Computed values

Compound; Case; Theory; Remark; Et − Ev (+1/0), 4H-SiC [eV]
O vacancy with added 2 H near the interface of nitrided SiO2 on the polar faces of 4H-SiC; 0.9 Å into the amorphous SiO2 from interface 1, the Si face, (0001), of 4H-SiC against nitrided SiO2; r²SCAN; "one site in one model; one charge is only metastable; the same calculation in HSE06 missed its lab check"; -0.64